crystal & space group & case & theory & result \\
\hline
PtCo3Si4 & Amm2 & +3.38% shear strain between [100] and [001] & PBEsol & electronic density of states near the Fermi level (within about 0.2 eV) 0.590 states/eV per atom; spin polarization near the Fermi level -28.89 %; largest atomic spin magnetic moment 0.438 μB; elastic strain energy 5.091 meV atom⁻¹; τ 4.103 GPa \\
triclinic PbSbVO$_{5}$ & P$\bar{1}$ & - & PBE+U & lattice parameter a 6.142 Å; lattice parameter b 7.230 Å; length of lattice vector c 7.239 Å \\